Computed values

Ru3NiAl4 (space group Pmmm), Ag atom occupying a Ni lattice site, sublattice concentration 1/4 by r2SCAN meta-GGA → a 3.030 Å, lattice parameter b 4.149 Å, cell length c 8.351 Å, average of the 14 shortest interatomic distances from the doping site 2.778 Å, change in average atomic volume 1.575 %